Computed values

Crystal, Symmetry, Case, Functional, Remark, Result
SnW2S8, P-3m1, -, DFT-LDA, -, electronic DOS in a window of about ±0.4 eV centered on the Fermi energy 0.544 states/eV per atom
Co2Cu2Ni, "P1, #1", -, GGA-PBEsol, -, electronic DOS in a window of about ±0.4 eV centered on the Fermi energy 1.037 states/eV per atom; spin polarisation near the Fermi level -62.75 %; maximum local spin moment 1.641 μB; energy per atom referenced to the C2/m atomic arrangement 2.402 meV per atom
Mo5CrN6, "C2/m, #12", with the lattice vectors of Hf5CrN6, optB86b-vdW, -, electronic DOS in a window of about ±0.4 eV centered on the Fermi energy 0.716 states/eV per atom; spin polarisation near the Fermi level 13.74 %; maximum local spin moment 2.818 μB
FeSnPb, "Ima2, #46", antiferromagnetic order between adjacent (001) planes, HISS, -, electronic DOS in a window of about ±0.4 eV centered on the Fermi energy 0.353 states/eV per atom; maximum local spin moment 3.110 μB; total energy with respect to the ferromagnetically initialised solution 6.69 meV per Fe atom
V3C, "Pnma, #62", -, DFT-LDA, -, electronic DOS in a window of about ±0.4 eV centered on the Fermi energy 0.820 states/eV per atom
Fe3Ru4Si, "I4/mmm, #139", -, r²SCAN, -, electronic DOS in a window of about ±0.4 eV centered on the Fermi energy 0.745 states/eV per atom; maximum local spin moment 3.174 μB
NbSe2, "P6_3/mmc, #194", +3% axial strain in the [1-100] direction, rev-vdW-DF2, -, electronic DOS in a window of about ±0.4 eV centered on the Fermi energy 0.631 states/eV per atom; strain-induced change in total energy 7.342 meV per atom; σ_uniaxial (tensile > 0) 3.557 GPa
Fe2Pt5Zn, I4/mmm, spins ferromagnetic, mBEEF, -, electronic DOS in a window of about ±0.4 eV centered on the Fermi energy 0.649 states/eV per atom; spin polarisation near the Fermi level -13.89 %; maximum local spin moment 3.220 μB
Ta2NbW5, "Fmm2, #42", -, r²SCAN, -, electronic DOS in a window of about ±0.4 eV centered on the Fermi energy 0.527 states/eV per atom; energy per atom referenced to the I4/mmm atomic arrangement 7.092 meV per atom
MnCo3Al2, P-3m1, -, r²SCAN, -, electronic DOS in a window of about ±0.4 eV centered on the Fermi energy 0.538 states/eV per atom; spin polarisation near the Fermi level 32.93 %; maximum local spin moment 3.173 μB
CoAuCuBi3, "P-3m1, #164", at p = 1.5 GPa, GGA-PBEsol, -, electronic DOS in a window of about ±0.4 eV centered on the Fermi energy 0.635 states/eV per atom
ordered Ta0.5Nb0.5Al3, "Amm2, #38", -, vdW-DF3-opt2, -, electronic DOS in a window of about ±0.4 eV centered on the Fermi energy 0.170 states/eV per atom
Sc5Ge3, "P6_3/mcm, #193", -1.5% isotropic strain within the (0001) plane, HSE, "doubtful: the average over energy may be far from the value at the Fermi level itself, and can even change the other way", electronic DOS in a window of about ±0.4 eV centered on the Fermi energy 0.410 states/eV per atom
V2GeO6, "C2/m, #12", non-spin-polarized, MS-B86bl, "doubtful: the average over energy may be far from the value at the Fermi level itself, and can even change the other way", electronic DOS in a window of about ±0.4 eV centered on the Fermi energy 0.600 states/eV per atom
Pt5NiSi6, C2/m, on the lattice of Co5NiSi6, r²SCAN, -, electronic DOS in a window of about ±0.4 eV centered on the Fermi energy 0.212 states/eV per atom
CrMoPt2Ni12, Cmmm, +3% shear strain between [001] and [010], GGA-PBEsol, -, electronic DOS in a window of about ±0.4 eV centered on the Fermi energy 1.419 states/eV per atom; spin polarisation near the Fermi level 14.57 %; maximum local spin moment 1.551 μB; strain-induced change in total energy 1.951 meV per atom; shear stress 1.836 GPa
HfNbMo2N4, "P-3m1, #164", "ordering with P-3m1 symmetry, 33% of pairs unlike", BLYP, -, electronic DOS in a window of about ±0.4 eV centered on the Fermi energy 0.506 states/eV per atom
Zr2W3TiC6, "P4mm, #99", -, GGA-PBEsol, -, electronic DOS in a window of about ±0.4 eV centered on the Fermi energy 0.379 states/eV per atom
Zr6Al2BC, "R-3m, #166", -, GGA-PBEsol, -, electronic DOS in a window of about ±0.4 eV centered on the Fermi energy 0.495 states/eV per atom
SnPtNi6, P4/mmm, -, AM05, -, electronic DOS in a window of about ±0.4 eV centered on the Fermi energy 1.311 states/eV per atom; spin polarisation near the Fermi level -25.07 %; maximum local spin moment 0.670 μB
Hf6PtSn, P-3, -, r²SCAN, -, electronic DOS in a window of about ±0.4 eV centered on the Fermi energy 0.780 states/eV per atom
Mn2PtAl3, "Pmmm, #47", up-up-down-down magnetic structure, GGA-PBEsol, -, electronic DOS in a window of about ±0.4 eV centered on the Fermi energy 0.602 states/eV per atom; maximum local spin moment 1.676 μB; energy difference ΔE with respect to the FM-initialised solution -16.42 meV per Mn atom
In7Pb5, "Pmm2, #25", +2.25% isotropic strain within the (001) plane, r2SCAN+SOC, -, electronic DOS in a window of about ±0.4 eV centered on the Fermi energy 0.469 states/eV per atom; mean biaxial stress (tension positive) 0.571 GPa
EuMg2, "P6/mmm, #191", -, GGA-PBEsol, -, electronic DOS in a window of about ±0.4 eV centered on the Fermi energy 1.909 states/eV per atom; spin polarisation near the Fermi level 63.50 %; G_VRH 18.16 GPa; Young's modulus (Voigt–Reuss–Hill average) 44.41 GPa; maximum local spin moment 6.989 μB; Poisson's ratio (Hill) 0.223
YNiAl3, "Pnma, #62", -, GGA-PBEsol, -, electronic DOS in a window of about ±0.4 eV centered on the Fermi energy 0.451 states/eV per atom
Zr10CrW, "P-1, #2", -1.6% isotropic strain within the (001) plane, r²SCAN, -, electronic DOS in a window of about ±0.4 eV centered on the Fermi energy 1.274 states/eV per atom; strain-induced change in total energy 5.694 meV per atom; mean biaxial stress (tension positive) -2.729 GPa
InAl5P3Sb3, P3m1, "+1.6% biaxial strain in the (0001) plane, other dimensions held", rSCAN, -, electronic DOS in a window of about ±0.4 eV centered on the Fermi energy 0.032 states/eV per atom
Fe2Pt2Pd5, C2/m, spins alternating (010) planes, GGA-PBEsol, -, electronic DOS in a window of about ±0.4 eV centered on the Fermi energy 1.032 states/eV per atom; maximum local spin moment 3.121 μB; total energy with respect to the ferromagnetically initialised solution 48.52 meV per Fe atom
Sr6ZnAl, Fmmm, -, GGA-PBEsol, -, electronic DOS in a window of about ±0.4 eV centered on the Fermi energy 0.989 states/eV per atom
Ta3VMn4Co8, Pm-3m, +1.5% biaxial strain in the (111) plane, GGA-PBEsol, -, electronic DOS in a window of about ±0.4 eV centered on the Fermi energy 0.768 states/eV per atom; spin polarisation near the Fermi level 24.65 %; maximum local spin moment 3.251 μB; strain-induced change in total energy 6.913 meV per atom; mean biaxial stress (tension positive) 5.937 GPa
Ru6Al5Sn, Cmmm, -, mBEEF, -, electronic DOS in a window of about ±0.4 eV centered on the Fermi energy 0.675 states/eV per atom
Zr3Sc3Rh4In6, "Amm2, #38", -, vdW-DF-C09, -, electronic DOS in a window of about ±0.4 eV centered on the Fermi energy 0.598 states/eV per atom